{"compound": "Si₂Cl₆ on CH₃-passivated amorphous SiO₂ with 4.1 Si-bound CH₃ groups per square nanometre", "system": "adsorbed as the whole molecule, 0.69 per square nanometre", "method": "r²SCAN+rVV10", "remark": "one small patch, and a learned potential made the glass", "net Bader charge of the adsorbate [e]": 0.01, "adsorption-induced vacuum level shift [eV]": 0.11}